Calculated properties

formula; case; method; remark; iridium 4f7/2 electron binding energy below the Fermi level after calibration against a single experimental peak [eV]; Ir 4f7/2 core-level shift with respect to the substrate line [eV]
Ir(111), with a quarter layer of O in fcc hollows (2×2); "surface Ir atom (bonded to 9 Ir, and to O of the adsorbate; 1.2 Å below the adsorbate-free surface's top heavy atom; one of 2 alike) beside reacted Si(OEt)4 (split into C6H15O3Si (on Ir and O) and C2H5O (on Ir)), coverage 0.98 per nm²"; PBEsol ΔSCF on r²SCAN+rVV10 geometries; "its lab check passed, but had no case like this; other products may be lower"; 60.69; -0.12